Calculated properties

[HSE] In1 Zn3, (001) surface slab, ~8 Å thick: calculated band gap = 0.0 eV
[HSE12s] Cr1 Fe1 Sb4(110) slab (P2/m), d_slab = 11.1 Å: calculated band gap = 0.0 eV
[GGA-PBEsol] Al1 Gd1, (110) surface slab, about 8 Å thick, with indium in place of the outermost aluminum: calculated band gap = 0.0 eV
[HSE] Ga1 O4 V1 (C2/m): calculated band gap = 3.9 eV